Calculated properties

monoclinic ScIn<sub>3</sub>Se<sub>4</sub>Te<sub>2</sub> (Cm, no. 8) | B3LYP | calculated smallest valence-to-conduction band gap at the same k-point 0.833 eV
monoclinic C<sub>6</sub>HBr<sub>2</sub>N<sub>3</sub>O<sub>6</sub> (C2, no. 5), under 1.5 GPa pressure | PBEsol+D3(BJ) | calculated smallest valence-to-conduction band gap at the same k-point 2.414 eV
rhombohedral RbCl<sub>3</sub> (R-3m, no. 166), lattice parameters set to KCl<sub>3</sub> values | DD-r2SCANH | calculated smallest valence-to-conduction band gap at the same k-point 6.173 eV
orthorhombic silicon monotelluride (Cmc2<sub>1</sub>, no. 36), -0.75% uniaxial strain parallel to [001] | r2SCAN+rVV10 | calculated smallest valence-to-conduction band gap at the same k-point 0.716 eV
hexagonal CHBr<sub>3</sub> (P6<sub>3</sub>, no. 173), under 8 GPa pressure | DFT-LDA | calculated smallest valence-to-conduction band gap at the same k-point 3.163 eV
rhombohedral ordered IrSbTe<sub>0.25</sub>S<sub>0.75</sub> (R3, no. 146) | revPBE0 | calculated smallest valence-to-conduction band gap at the same k-point 2.715 eV | optical transition energy (median) 5.204 eV
tetragonal Sr<sub>3</sub>HfTiO<sub>7</sub> (I4mm, no. 107), +2.25% (110) biaxial strain, out-of-plane dimension fixed | vdW-DF-cx | calculated smallest valence-to-conduction band gap at the same k-point 2.042 eV
monoclinic SbAlO<sub>3</sub> (Cm, no. 8), lattice parameters set to SbGaO<sub>3</sub> values | DSH | calculated smallest valence-to-conduction band gap at the same k-point 5.030 eV | optical transition energy (median) 9.241 eV